Computed values

Within HSE06, Ta5Sb [Cmmm] is found to have a density of states within about 0.2 eV of the Fermi level of 0.515 states/eV per atom.

K2InBiI6 [R3] was studied in MACE-MPA-0 (machine-learned potential), where its lowest optical phonon at the zone centre (negative if imaginary) equals 25.34 cm⁻¹.

Within HSE06, Ba2CoPtN [P4/mmm] (remark: not the ground state; doubtful) is found to have a volume of 22.5 Å³ per atom.

Pb5SnSe6 [P-3m1] (+3% biaxial strain parallel to (11-20)) was studied in B3LYP, where its theoretical smallest direct gap equals 1.126 eV.

WNi4Al [F-43m] (fixed WMn4Al cell) was studied in PBEsol (remark: doubtful), where its net moment equals 0.09 μB per atom.

Within PBEsol, IrYF6 [R-3] (remark: doubtful) is found to have a lattice constant a of 5.633 Å and a lattice constant c of 14.41 Å.

Within r2SCAN, HfCr2N [Cmmm] is found to have a density of states within about 0.2 eV of the Fermi level of 0.817 states/eV per atom and a mean Fermi velocity of 2.366 10⁵ m/s.

Within rMS-RPBEl, HfRh4Zn2Si [P4/mmm] (remark: doubtful: it includes the strain energy of another functional's geometry) is found to have an energy of formation of -0.80 eV per atom.

Ti2NbSn [P42/mmc] was studied in PET-OMat-S (machine-learned potential) (remark: doubtful: the cell is unstable against strain in DFT), where its elastic constant C44 equals 15.74 GPa, its Poisson's ratio (Hill average) equals 0.388, its longitudinal speed of sound in a polycrystal equals 4.786 km/s, its transverse speed of sound in a polycrystal equals 2.045 km/s and its elastic Debye temperature equals 260.7 K.

Mg2In3MnS8 [R-3m] was studied in LDA, where its density of states within about 0.4 eV of the Fermi level equals 0.313 states/eV per atom, its spin polarisation near the Fermi level equals -66.09 % and its largest spin moment on one atom equals 2.130 μB.

Ru2CoNiAl4 [P4/mmm] was studied in LDA (remark: doubtful: it includes the strain energy of another functional's geometry), where its energy of formation equals -0.65 eV per atom.

Within HSE06+D3(BJ), C5H5Br5 [P21/c] (under 8 GPa pressure) is found to have a theoretical band gap of 4.58 eV.